First-principles data

Q: What does DFT (r2SCAN) give for Sr2CaF6 (Immm)?
A: The m_e*[100] is 0.54 m₀, the c-axis electron effective mass is 0.54 m₀ and the electron mass parallel to the b-axis is 0.55 m₀.

Q: What does DFT (r2SCAN) give for LaNpO2Cl2 (P4mm)?
A: The electron eff. mass (ab plane) is 4.0 m₀ and the c-axis electron effective mass is 19 m₀.

Task: estimate the DFT (r2SCAN) result for Eu2SiS4 (P21/m).
Answer: m_e* (2° from [001]) 0.44 m₀, electron mass parallel to the b-axis 0.67 m₀ and conduction-band effective mass 2° off the bc-plane normal 1.0 m₀

Q: What does DFT (r2SCAN) give for BaPbAl4O8 (Imm2)?
A: The c-axis electron effective mass is 0.98 m₀, the electron mass parallel to the b-axis is 1.5 m₀ and the m_e*[100] is 1.7 m₀.

Task: estimate the r2SCAN+rVV10 result for CsK2SrCl5 (Immm).
Answer: c-axis electron effective mass 0.46 m₀, m_e*[100] 0.46 m₀ and electron mass parallel to the b-axis 0.50 m₀

Task: estimate the r2SCAN+rVV10 result for C15H17O4P (P21).
Answer: m_e*[100] 1.5 m₀ and electron mass parallel to the b-axis 7.3 m₀

Task: estimate the DFT (r2SCAN) result for TlPd2Se3 (P-3m1).
Answer: electron eff. mass (ab plane) 0.27 m₀ and c-axis electron effective mass 0.52 m₀

Task: estimate the r2SCAN+U result for Li2VWO6 (P1).
Answer: electron effective mass at 8° from [11−1] 2.4 m₀, electron effective mass at 5° from [1−1−1] 2.8 m₀ and electron effective mass at 13° from [1−11] 5.1 m₀

Q: What does r2SCAN+rVV10 give for RbLiSr2Br6 (R3)?
A: The electron eff. mass (ab plane) is 0.38 m₀ and the c-axis electron effective mass is 0.40 m₀.

Task: estimate the r2SCAN+rVV10 result for Cs2SrI4 (C2/m).
Answer: electron mass parallel to the b-axis 0.35 m₀, electron m* at 13° relative to the a axis 0.59 m₀ and m_e* (13° from c*) 1.8 m₀

Task: estimate the r2SCAN+rVV10 result for CdSbCl (Ima2).
Answer: m_e*[100] 0.15 m₀, c-axis electron effective mass 0.30 m₀ and electron mass parallel to the b-axis 0.32 m₀

Q: What does r2SCAN+rVV10 give for Y4OsBr4 (C2/c)?
A: The m_e* (8° from c*) is 2.0 m₀, the electron mass parallel to the b-axis is 3.9 m₀ and the electron m* at 8° relative to the a axis is 4.0 m₀.

Task: estimate the r2SCAN+rVV10 result for LaAuTe2 (Pbcm).
Answer: c-axis electron effective mass 0.13 m₀, electron mass parallel to the b-axis 0.42 m₀ and m_e*[100] 0.67 m₀

Task: estimate the r2SCAN+U result for Ba3Fe3TaSi2O14 (P321).
Answer: electron eff. mass (ab plane) 15 m₀ and c-axis electron effective mass 9.8 m₀

Task: estimate the r2SCAN+rVV10 result for Cs5PaS5 (C2).
Answer: electron mass parallel to the b-axis 28 m₀

Task: estimate the r2SCAN+rVV10 result for C10H10O2S2 (P21).
Answer: electron mass parallel to the b-axis 4.1 m₀, conduction-band effective mass 2° off the bc-plane normal 5.5 m₀ and m_e* (2° from [001]) 16 m₀